1. a-InGaZnO (In:Ga:Zn = 1:1:4), O atom (neighbours Ga at 1.87 Å (which has 4 O), Zn at 1.97 Å (3 O), Zn at 2.02 Å (4 O), Zn at 2.10 Å (5 O); 2.85 Å from the defect) at an O vacancy (charge +1; the missing O was bonded to 1 In and 3 Zn; nearest metals Zn at 1.7 Å, Zn at 1.9 Å, In at 2.1 Å, Zn at 2.5 Å and Ga at 3.6 Å): LAK on r2SCAN geometries (remark: a learned potential made the glass; it may ionize in a larger cell; this form is never the stable one in HSE06) s-orbital spin population in the atom's PAW sphere 0.005 electrons, p-orbital spin population in the atom's PAW sphere 0.043 electrons